hydroxylated α-cristobalite SiO₂(101) (single silanols, 4.9 OH/nm²), band of the Si-O stretch of OH bonded to Hf and Si (mixed with the torsion of OH bonded to Si; 2 modes per cell) at the reacting site before the step Hf-O-H* + GaMe3 → Hf-O-GaMe2* + CH4 (earlier: HfCl4 binds at O-H and loses Cl as HCl, then H2O replaces the grafted group's Cl with OH, releasing HCl (three times)), 1.6 nm² supercell by GGA-PBEsol (remark: not checked against measurements; rough, from few k-points) -> infrared intensity per cell, sum of the two in-plane polarizations 320 km/mol
bare (110) surface of rutile SnO₂, ligand transfer O* + TiF4 → O-TiF3* + F*, which hands F to a top Sn atom (originally bonded to 5 O), surface unit cell of 1.29 nm² by rev-vdW-DF2//r2SCAN+rVV10 (remark: not checked against measurements; a higher saddle may lie on the way; sensitive to the slab's thickness; the saddle may be that of another motion) -> intrinsic barrier from the adsorbed state 0.26 eV, transition-state energy relative to the separated reactants -1.44 eV, barrier height for the reverse reaction 0.13 eV, overall activation energy, taken as the largest climb from any state to a later one 0.26 eV